Calculated properties

compound & symmetry & system & theory & ΔE relative to the P3 configuration [meV per atom] \\
\hline
ZrTiSi2O8 & P321 & P321 order with 100% unlike pairs & rigid-ion Morse (force field) & 0.322 \\
GeSi3O8 & P312, No. 149 & ordering with P312 symmetry, 38% of pairs unlike & DFT-PBEsol & -0.615 \\